First-principles data

Y4As3Sb in Cmmm
functional: GGA-PBEsol
electronic density of states near the Fermi level (within about 0.4 eV): 0.143 states/eV per atom

Hf5In2, (100) film, about 13 Å thick ({211} on the underlying cubic axes), with Nb for the outermost Hf
functional: HSEsol+SOC
electronic density of states near the Fermi level (within about 0.2 eV): 0.588 states/eV per atom